| Crystal | Space group | Functional | Result |
|---|---|---|---|
| Bi₅AgBa₈ | I4̄ | r2SCAN shifted to the HSE06 gap+SOC | computed energy difference ΔE (absorption onset minus band gap) 0.09 eV; threshold energy for direct absorption of 10 per micrometer 1.16 eV; direct optical absorption coefficient α at λ = 589 nm 41 per μm; ideal PCE at 0.5 μm absorber thickness (direct transitions only) 24.8 % |
| MgSr₃O | Pm3̄m | r2SCAN+rVV10 | shear elastic modulus 19.4 GPa; Young's modulus (Y) 49.0 GPa; Poisson's ratio ν 0.26; crystallographic density D_x 3.42 g/cm^3; K 34.6 GPa; universal anisotropy factor A_U 1.7 |